compound & symmetry & case & method & remark & ⁶⁹Ga isotropic hyperfine coupling [MHz] & ⁶⁹Ga anisotropic hyperfine parameter b (A∥ = a + 2b) [MHz] \\
\hline
beta-Ga$_{2}$O$_{3}$ & C2/m & N$_{\mathrm{O}}$–N$_{\mathrm{O}}$ center, charge -1, spin 1/2, on the O site with 3 Ga at a mean 1.87 Å and the O site with 3 Ga at a mean 1.87 Å, about C2h symmetry, nucleus: Ga with 1 N at 1.85 Å and 3 O at 1.85 to 1.88 Å, 1.85 Å from the atom with the most spin, mean of 4 alike & DD-PBE0 on HSE06 geometries & this charge is never the stable one; the isotropic part lacks core polarization & -84.9 & 2.33 \\